Calculated properties

- water molecule taken up intact or as two OH groups by amorphous InGaZnO4 formed by cooling at 3 kelvin per picosecond, at a site beside a void where it rests at charge 0 as two hydroxyls, with O bonded to In at 2.20 Å, In at 2.29 Å, In at 2.44 Å, and O bonded to Ga at 1.91 Å, Zn at 1.98 Å: DFT (r2SCAN) (remark: a learned potential made the glass; not checked against measurements, and a related check on crystals missed; one site in one model) energy change on splitting the molecule into two hydroxyl groups -0.49 eV